Computed values

* Hf on In's site near the interface of amorphous HfO2 on amorphous In3GaZn2O8, 3.1 Å into the amorphous In3GaZn2O8 from interface 1, at a site bonded to 5 O: TASK (remark: one site in one model; shallow levels aren't counted) only stable charge state within the gap of amorphous In3GaZn2O8 1 e